With r2SCAN+rVV10, we obtain for a surface Ge atom (bonded to 3 Ge, and to O of the adsorbate; 0.5 Å below the adsorbate-free surface's top heavy atom) beside the adsorbed product of the step MoO2Cl2 → MoO2Cl* + Cl* on clean Ge(100)-p(2×2) with buckled dimers (coverage = 0.78/nm2) (remark: the product may have lower forms) a min. Ge-Ge bond distance of 2.49 angstrom, a longest Ge–Ge bond length of 2.58 angstrom and a r(Ge_surf–O_ads) of 1.89 angstrom. Calculations on the bond-breaking step that turns adsorbed C2H4 into adsorbed CH2CH plus hydrogen adatom on Co/Si-terminated CoSi2(110) with optB88-vdW//rev-vdW-DF2 (remark: not checked against measurements) yield a surface reaction energy ΔE, each adsorbate in its own cell of 0.41 eV. With rev-vdW-DF2//r2SCAN+rVV10, we obtain for tris(dimethylamino)silane adsorbed on pristine Ru(0001) (1.01 nm² supercell) (remark: this method missed its lab check on desorption) a molecular adsorption energy (negative if bound) of -1.63 eV. With HSE06, we obtain for Ta on Pt's site in free-standing monolayer 1T-PtSe2 (remark: a charge is only barely stable) a maximum stable charge state of 1 e and a lowest accessible stable charge state q of -1 e. Calculations on fluorine trapped by the nitrogen vacancy in tantalum mononitride (#187) (F with 6 Ta and 8 N neighbors) with r2SCAN (remark: not checked against measurements) yield an Eb of interstitial F to the vacancy (no ZPE, Eb > 0 for attraction) of 3.29 eV and an E_bind(F_i–vacancy) incl. ZPE (attraction positive) of 3.35 eV. Calculations on a titanium dopant on a hafnium site in hafnium orthosilicate (#141) (lowest-energy configuration for each charge state) with DD-r2SCAN (remark: not checked against measurements) yield a relaxation volume (charge state -2, electron reservoir at the VBM) of 6.6 Å³ and an Ω_rel for q = -2 with EF at the conduction-band minimum of -1.2 Å³. With LAK on r2SCAN geometries, we obtain for an In atom (bonded to 6 O; to 5 O without the defect; 2.52 Å from the defect) at interstitial H (charge +1; as a hydroxyl; nearest metals In at 2.5 Å, In at 2.6 Å, In at 2.7 Å, In at 2.8 Å and In at 3.0 Å) in amorphous In2O3 (a-In2O3) (remark: such values missed their lab check, which had only other elements; a learned potential made the glass) an indium-115 quadrupolar coupling C_Q of 302 MHz. Calculations on the Mg_Ta defect 1.3 Å beneath the Al-terminated (110) surface of Al3Ta with r2SCAN+rVV10 on rescaled rev-vdW-DF2 geometries (remark: the same calculation in rev-vdW-DF2 missed its lab check on pure metals) yield an E_f(Mg_Ta) with respect to solid Mg and Ta of 1.45 eV and an energy change on moving the impurity to this site from an equivalent site 4.0 Å below the surface of -0.48 eV. With HSE06 on r2SCAN+rVV10 geometries, we obtain for substitutional nitrogen at the O site in the 180° polarization domain wall lying on (010) in Pca2_1 HfO2 (no sign change of the tetragonal X2⁻ mode, polar layers in register, net charge -1, defect at fractional position (0.25, 0.75, 0.25) of the nonpolar parent, O site with CN = 3, wall area 106 Å² per defect, wall migration by the shift-inside path (O stays in its cation tetrahedron)) (remark: not checked against measurements; uncorrected for its images' field, which can attract the wall) an energy barrier for the DW to step through the point defect, easy direction of motion of 0.229 eV, an Ea for the wall step through the defect, harder direction of 0.232 eV, an Ea for domain-wall motion past the defect (overall, easy direction) of 0.660 eV and an Ea for domain-wall motion past the defect (overall, hard direction) of 0.664 eV. With r2SCAN+rVV10//rev-vdW-DF2, we obtain for CH3CH(CH3)CH3/HfN(100) with mixed Hf/N termination (remark: the same calculation in rev-vdW-DF2 missed its lab check on binding energies; the program warned about an electronic state) an adsorption Gibbs free energy ΔG_ads(T, p) at T = 200 °C and p = 10 Pa, harmonic approximation of 0.55 eV, an adsorption Gibbs free energy ΔG_ads(T, p) at T = 300 °C and p = 10 Pa, harmonic approximation of 0.78 eV and an adsorption Gibbs free energy ΔG_ads(T, p) at T = 400 °C and p = 10 Pa, harmonic approximation of 1.00 eV. Calculations on a defect pair of a boron dopant on a silicon site and an interstitial copper atom in α-quartz silicon dioxide (#154) (charge +1, C1 symmetry, atom: the defect's B, with 4 O and 1 Cu as neighbours) with r2SCAN yield an Einstein wavenumber ν̃_E in the stiffest direction with the remaining atoms held fixed of 1036 cm-1, a ν̃_E (intermediate-stiffness axis, all other atoms fixed) of 814 cm-1 and a ν̃_E (softest axis, all other atoms fixed) of 597 cm-1. Calculations on an In atom (bonded to 5 O; 3.39 Å from the defect) at an O vacancy (charge 0; the missing O was bonded to 2 In and 1 Ga; nearest metals In at 1.7 Å, In at 1.7 Å, Ga at 2.6 Å, Ga at 3.1 Å and Ga at 3.3 Å) in In-Ga-O in the amorphous phase (In:Ga at. ratio 2:1) with LAK on r2SCAN geometries (remark: such values missed their lab check, which had only other elements; a learned potential made the glass; it may ionize in a larger cell) yield an indium-115 quadrupolar coupling C_Q of 300 MHz. Calculations on an O vacancy holding one H (charge 0; as H on metal; the missing O was bonded to 1 Ga and 2 Zn; nearest metals Zn at 1.8 Å, Zn at 2.1 Å, Zn at 2.7 Å, Zn at 2.8 Å and Ga at 2.8 Å) in Ga-Zn-O in the amorphous phase (Ga:Zn at. ratio 1:5) with HSE06 on r2SCAN geometries (remark: not checked against measurements; a learned potential made the glass; the structure isn't a minimum in HSE06; this form is never the stable one in HSE06) yield a root-mean-square width of the entire electron spin resonance spectrum arising from indium, gallium and hydrogen hyperfine interactions of 44.8 mT, a standard deviation of the full EPR spectrum due to In, Ga and H hyperfine splittings excluding the largest-contributing nucleus of 1.2 mT and a spin PR (fraction of the ~150-atom supercell) of 0.046. With harmonic transition-state theory on rev-vdW-DF2, we obtain for the surface reaction CH3NC(CH3)O_ads → CH3C(O)NCH2_ads + H_ads on single-crystal Ir(111) (remark: this method missed its lab check on barriers) a log10 of the forward rate constant in s⁻¹ at 200 °C of 4.8, a log10 of the forward rate constant in s⁻¹ at 300 °C of 6.2, a log10 of the forward rate constant in s⁻¹ at 400 °C of 7.1 and a log10 of the reverse reaction rate per site in s⁻¹ at unit coverages and 300 °C of 5.0. With CCSD(T) with measured sublimation enthalpies and rev-vdW-DF2's formation energy of the solid, we obtain for the reaction Ni(Me-amd)2(g) + 2/3 Si3H8(g) → NiSi2(s) + 2 CH3NC(CH3)NCH2(g) + 11/3 H2(g) (Me-amd: N,N'-dimethylacetamidinate) a heat of reaction at 298 K (ΔH) of 0.06 eV. With transition-state theory on r2SCAN+rVV10, we obtain for the reaction O-H* + HfCpCl3 → O-HfCl3* + CpH (HfCpCl3 = trichloro(cyclopentadienyl)hafnium) on amorphous HfO2 surface with an OH density of 6.7 nm⁻² (1.19 nm² supercell, gas pressure 10 Pa) (remark: this method missed its lab check on sticking probabilities; one patch of a glass that a learned potential made) a log10 of the net rate per site in s⁻¹ at 150 °C, ignoring competing reactions of 1.4, a log10 of the net rate per site in s⁻¹ at 250 °C, ignoring competing reactions of 3.6, a log10 of the net rate per site in s⁻¹ at 350 °C, ignoring competing reactions of 4.0 and a log10 of the net rate per site in s⁻¹ at 450 °C, ignoring competing reactions of 4.0. With RPBE on r2SCAN+rVV10 geometries, we obtain for single Ca atom on defective monolayer h-BN (free-standing, 4-atom vacancy: one N and its three first neighbours) (remark: the same calculation in r2SCAN+rVV10 missed its lab check) a depth of the deepest binding site below the free-atom energy (positive if bound) of 7.06 eV and an energy relative to an adatom on the pristine sheet at its deepest site of -7.16 eV. With HISS, we obtain for a vacancy of O next to a vacancy of O in InGaZnO4 (P2/m) (with its cations ordered, on the O site with 1 Ga + 3 In neighbours at a mean 2.15 Å and the O site with 1 Ga + 3 In neighbours at a mean 2.15 Å, net spin 1 μB at charge +3 and 0 μB at charge +2) (remark: one charge is never the lowest (negative U); an unsure charge correction; this method missed its lab check) a (3+/2+) triple donor level above the valence band of 2.07 eV and a (3+/2+) triple donor level below the conduction band of 1.98 eV. Calculations on an isolated pair of neutral Pd and W atoms (lowest electronic state found) with scalar-relativistic r2SCAN yield an energy gap between the two lowest electronic configurations found at 1 Å of 0.38 eV, an energy gap between the two lowest electronic configurations found at 1.1 Å of 0.05 eV, an energy gap between the two lowest electronic configurations found at 1.2 Å of 0.27 eV, an energy gap between the two lowest electronic configurations found at 1.3 Å of 0.03 eV, an energy gap between the two lowest electronic configurations found at 1.4 Å of 0.18 eV and an energy gap between the two lowest electronic configurations found at 1.5 Å of 0.18 eV. With LDA, we obtain for antipolar o-HfO2 (Pbca) with 3.12% Mg cation substitution compensated by 1.56% vacancies on the O sublattice (coherent with the (111) plane of the polar phase at -1% biaxial strain, in its own most stable orientation, one SQS supercell (Hf31MgO63)) (remark: not checked against measurements) a minimum pseudocubic lattice parameter of 4.940 angstrom, an intermediate pseudo-cubic cell parameter of 4.994 angstrom and a length of the longest pseudocubic cell edge of 5.157 angstrom. Calculations on the reaction Ga* + 3 HCl(g) + pyridine(g) → Ga vacancy holding 3 H + GaCl3(py)(g) (py = pyridine) at a top Ga atom (originally bonded to 3 O) on bare β-Ga2O3(010) (1.37 nm² cell) with HSE06-D3(BJ)//r2SCAN+rVV10 (remark: not checked against measurements; the surface is metastable, as it has a lower form) yield a ΔE_rxn per atom removed (overall reaction) of -5.53 eV. Calculations on the gas-phase protolysis SiH3N(CH3)2 + N2H4 → SiH2(N(CH3)2)(NHNH2) + H2 with CCSD(T)//ωB97X-D3(BJ) (remark: the same calculation in ωB97M-V missed its lab check on activation energies) yield a Δ‡H at 298 K (singlet PES, referenced to separated reactants) of 136.6 kJ mol⁻¹. Calculations on an O atom (bonded to 3 In; to 4 In without the defect; 2.96 Å from the defect) at interstitial H (charge -1; as a hydroxyl; nearest metals In at 2.6 Å, In at 2.6 Å, Ga at 2.6 Å, In at 3.0 Å and In at 3.1 Å) in amorphous In-Ga-Zn-O (In:Ga:Zn = 2:1:1) with r2SCAN (remark: not checked against measurements; a learned potential made the glass; it may ionize in a larger cell; metals trap two of the electrons, and in HSE06 such forms are almost never as stable as charge +1; includes a lasting rearrangement of the glass; without the cell's charged background, about 0.2 eV higher per unit of positive charge; with the core hole its sign may differ) yield an initial-state O 1s core-level binding energy shift relative to the O average in the defect-free film of 0.29 eV and an O 1s binding energy shift in the initial-state approximation, relative to the same atom without the defect of -0.14 eV. With optB88-vdW//rev-vdW-DF2, we obtain for CH3OH* → CH3O* + H* on Rh(111) already carrying 3.0 × 10¹⁴ CH2CHCH2/cm² (surface cell area 1.01 nm²) (remark: the same calculation in rev-vdW-DF2 missed its lab check on clean surfaces' barriers; it binds differently on the clean surface) a change in transition-state energy from the clean surface, with both energies relative to the gas of -0.01 eV.